Computed values

When a vacancy of Co in B20 CoSi [P213] is calculated with r²SCAN (remark: not checked against measurements), the relaxation volume is -2.6 Å³, the slope of the formation energy with tensile biaxial strain in the (001) plane is 49 meV/% and the slope of the formation energy with tensile strain under uniaxial stress along [100] is 18 meV/%. When one impact of a neutral 25 eV He atom on adsorbate-free W(100) (normal incidence, impact parameters 0.70 Å to top-layer W and 1.64 Å to W at depth 1.5 Å, slab at 0 K, depth measured from the topmost host atom, positive inward) is calculated with r2SCAN molecular dynamics (remark: one trajectory, not a mean), the kinetic energy of the projectile (at 0.4 fs) is 24.98 eV, the kinetic energy of the projectile (at 2.2 fs) is 24.91 eV, the kinetic energy of the projectile (at 4.1 fs) is 24.76 eV, the kinetic energy of the projectile (at 6 fs) is 23.72 eV, the kinetic energy of the projectile (at 8.1 fs) is 12.17 eV and the kinetic energy of the projectile (at 8.6 fs) is 9.89 eV. When the reaction AlH(iPr-amd)* → AlH* + iPr-amd* on Al-terminated θ-CuAl2(001) (iPr-amd: N,N'-diisopropylacetamidinate) is calculated with rev-vdW-DF2 (remark: this method missed its lab check; the saddle has no imaginary mode on a rigid slab), the activation barrier from the adsorbed reactant is 1.11 eV. We ran HSE06 on Ir replacing Si (Ir_Si) in β-SiC (lowest formation energy configuration for each q) (remark: not checked against measurements) and found that its lowest principal value of the elastic dipole (positive if it expands the crystal) (charge 0) is 6.8 eV, its middle principal value of the elastic dipole (positive if it expands the crystal) (charge 0) is 6.8 eV and its highest principal value of the elastic dipole (positive if it expands the crystal) (charge 0) is 11.6 eV. We ran r2SCAN+rVV10//rev-vdW-DF2 on the reaction N2H4* → 2 NH2* on Cu(111) (remark: the same calculation in rev-vdW-DF2 missed its lab check) and found that its activation barrier from the adsorbed reactant is 0.75 eV and its energy of the transition state relative to the gas-phase reactant is -0.24 eV. When a Zn atom (bonded to 4 O and 1 H; to 4 O without the defect; 2.21 Å from the defect) at interstitial H (charge -1; as H on metal; nearest metals In at 1.8 Å, Zn at 2.2 Å, Zn at 2.5 Å, Zn at 3.2 Å and In at 3.3 Å) in amorphous In-Ga-Zn oxide (In:Ga:Zn = 5:1:6) is calculated with r²SCAN (remark: not checked against measurements; a learned potential made the glass; usually not the lowest form at this charge; without the cell's charged background, about 0.2 eV higher per unit of positive charge; with the core hole its sign may differ), the initial-state Zn 1s binding-energy shift (relative to its element's mean in the defect-free film) is -0.04 eV and the initial-state Zn 1s binding-energy shift (relative to the same atom without the defect) is 0.04 eV. We ran CCSD(T)//ωB97X-D3(BJ) on the gas-phase dissociative ionization e⁻ + Pd(allyl)(NH2) → Pd(NH2) + allyl⁺ + 2 e⁻ (remark: not checked against measurements) and found that its thermochemical threshold energy at 0 K is 11.12 eV. We ran ωB97M-V//ωB97X-D3(BJ) on the gas-phase reaction SnF3⁻ → SnF2⁻ + F (remark: not checked against measurements) and found that its dissociation energy at 0 K is 5.64 eV. When an extra copper atom in amorphous SiOₓ where x = 1.75 (q = -1, midgap Fermi level, mean over the most stable site in each supercell) is calculated with DD-PBE0 on r2SCAN geometries (remark: not checked against measurements; the glass is a bond-switching model), the solution energy (against a free Cu atom) is 1.29 eV. When a regular O atom near the interface of Al2O3 on cation-terminated In0.5Ga0.5As(001) (0.6 Å into the amorphous Al2O3 from interface 2, the lower cation-terminated (001) face of In0.5Ga0.5As against Al2O3, total charge +1, reaction: H in a bond of the channel → H on the interface's O) is calculated with HISS + transition-state theory with a kT/h prefactor (remark: one path at one site in one model; the bonds that change differ from those named; not checked against measurements), the log10 of the zero-point-corrected forward rate per second (at 125 °C) is 3.0, the log10 of the zero-point-corrected forward rate per second (at 400 °C) is 7.3, the log10 of the zero-point-corrected reverse rate per second (at 125 °C) is -2.7 and the log10 of the zero-point-corrected reverse rate per second (at 400 °C) is 3.9. We ran ωB97M-V//ωB97X-D3(BJ) on the gas-phase dissociation Ru(chd) → Ru + chd (chd: 1,3-cyclohexadiene) (remark: not checked against measurements; an atom's spin-orbit lowering may be too small) and found that its bond dissociation energy at 0 K is 2.26 eV. When SiH3SiH2 adsorbed on N(CH3)2-precovered Mo(110) with 4.5 N(CH3)2 per nm² (supercell area of 1.12 nm²) is calculated with rev-vdW-DF2 (remark: the layer rearranges into a higher form than its reference, and a lower one may exist; an adsorbed state may be short-lived), the net Bader charge on the adsorbate is -0.59 e, the work function change on adsorption is 0.36 eV and the highest harmonic wavenumber of the adsorbate is 2119 cm-1. We ran LDA on a 5-layer stack of WS2 in AbA CaC AbA BaB AcA stacking (sites lettered from the bottom, anions in capitals) (remark: not checked against measurements) and found that its spacing between the facing atomic planes of layers 1 and 2 (from the bottom) is 2.940 Å, its spacing between the facing atomic planes of layers 2 and 3 (from the bottom) is 2.945 Å, its spacing between the facing atomic planes of layers 3 and 4 (from the bottom) is 2.948 Å and its spacing between the facing atomic planes of layers 4 and 5 (from the bottom) is 2.939 Å. We ran HSE06 on r2SCAN geometries on an O atom (bonded to 4 In; 3.98 Å from the defect) at an O vacancy (charge +2; the missing O was bonded to 1 In and 2 Zn; nearest metals In at 2.4 Å, Zn at 2.4 Å, Zn at 2.7 Å, In at 3.6 Å and In at 3.7 Å) in amorphous In-Zn-O with In:Zn = 5:1 (remark: such values missed their lab check; a learned potential made the glass) and found that its quadrupole coupling C_Q of ¹⁷O is -2.38 MHz. When randomly placed interstitial O atoms in Ru [P63/mmc] (3.1 per 100 lattice sites) is calculated with r2SCAN on PBEsol geometries, the rough share of the projected density of states at the Fermi level (on Ru) is 100 % and the rough share of the projected density of states at the Fermi level (on O) is 0.0 %. When the reaction O-Hf(NMe2)3* + H2O → O-Hf(NMe2)2(OH)* + HNMe2 (co-reactant's ligand exchange; following O-H* + Hf(NMe2)4 → O-Hf(NMe2)3* + HNMe2; the grafted Hf is bonded to two O of the surface) on hydroxylated m-ZrO2(-111) (4.5 bridging OH nm⁻²) (1.33 nm² supercell) is calculated with transition-state theory on r2SCAN+rVV10 (remark: this method missed its lab check on barriers; the barrier may be largely the molecule's release from another site), the log10 of the rate of crossing the barrier in s⁻¹ (from the gas at 1 Torr, per free site, 300 °C) is 1.6, the log10 of the rate of crossing the barrier in s⁻¹ (from the gas at 1 Torr, per free site, 400 °C) is 1.7, the log10 of the rate constant of crossing the barrier in s⁻¹ (from the adsorbed state, 100 °C) is -3.3, the log10 of the rate constant of crossing the barrier in s⁻¹ (from the adsorbed state, 200 °C) is 0.1, the log10 of the rate constant of crossing the barrier in s⁻¹ (from the adsorbed state, 300 °C) is 2.3 and the log10 of the rate constant of crossing the barrier in s⁻¹ (from the adsorbed state, 400 °C) is 3.9.